Calculated properties

[r2SCAN+rVV10 with HSE06 band edges] R-3m B6As(01-12) on P63mc GaN(10-10): valence band offset (B6As relative to GaN) = 0.327 eV, conduction band offset (B6As relative to GaN) = 0.518 eV
[r2SCAN+rVV10 with HSE06 band edges] cubic ZnS(110)/cubic Mg2Ge(110) heterointerface: valence band offset (ZnS relative to Mg2Ge) = -2.15 eV, conduction band offset (ZnS relative to Mg2Ge) = 0.835 eV